First-principles data

According to DFT-HSE06, the complex formed by fluorine on the oxygen site and hafnium on the aluminum site (F_O–Hf_Al) in sapphire (aluminum oxide) (charge -1, spin 1/2, about C1 symmetry, nucleus: Al with 5 O at 1.89 to 2.05 Å, 3.05 Å from the atom with the most spin) has a quadrupole coupling eQVzz/h of ²⁷Al of -9.78 MHz, a field-gradient asymmetry η of 0.21, a net spin on the atom (in its Voronoi cell) of -0.007 electrons, a net s spin on the atom (in its PAW sphere) of -0.010 electrons, a net p spin on the atom (in its PAW sphere) of -0.006 electrons and a net d spin on the atom (in its PAW sphere) of 0.001 electrons.